First-principles data

| Formula | Space group | Functional | Volume [Å^3/atom] |
|---|---|---|---|
| TeSO5 | P-1 | r²SCAN+rVV10 | 13.3 |